{"formula": "Rb2PdH4", "sg": "I4/mmm, No. 139", "xc": "DFT (PBEsol)", "lowest optical phonon at the zone centre (negative if imaginary) [cm⁻¹]": 57.71}
{"formula": "MnFe4Co", "sg": "P3m1, No. 156", "xc": "MEAM (force field)", "lowest optical phonon at the zone centre (negative if imaginary) [cm⁻¹]": 58.05}